First-principles data

Formula & System & Method & Remark & Initial-state C 1s core-level binding-energy shift relative to the perfect crystal (single atom 2.0 Å from the defect center, lower value of the 2 inequivalent sites at that distance) [eV] & Initial-state ΔEB(C 1s) w.r.t. perfect crystal (avg. of 3 atoms at r = 2.0 Å from defect center, higher-valued of 2 site types at this r) [eV] \\
\hline
4H-silicon carbide & Re_Si, 4H polytype, -1 charge state, Si site with 4 C neighbors at 1.89–1.90 Å & DFT-r2SCAN & such values missed their lab check & -0.73 & -0.49 \\